Simulation summary

At the r²SCAN level, SnPbSi2Ge4 in I-4 shows a formation energy per atom of 0.1 eV per atom.

According to PBE+U, Ag4FeSbO6 in C2/c has a formation energy per atom of -1.1 eV per atom.

At the GGA-PBE level, TiNbCN in R3m (remark: doubtful: it includes the strain energy of another functional's geometry) shows a formation energy per atom of -1.1 eV per atom.

At the GGA-PBEsol level, ScTaO4 in P-4m2 shows a formation energy per atom of -3.2 eV per atom.